{"compound": "hydrogen-terminated silicon (100)-(2×1) with one hydrogen atom at each end of every dimer", "system": "band of the skeletal bend at N bonded to two C and Hf (mixed with the skeletal bend at Hf bonded to five C, two N and Si; motion of the slab's own bonds; 2 modes per cell) at the reacting site after the step Si-H* + HfCp(NMe2)3 → Si-Hf(C5H5)(NMe2)2* + HNMe2, computational cell 1.2 nm² in area", "method": "r2SCAN+rVV10", "remark": "the product may have lower forms; less sure, as it couples to atoms that were held", "harmonic frequency ω of the band's lowest-frequency mode [cm^-1]": 312, "highest harmonic frequency in the band [cm^-1]": 341}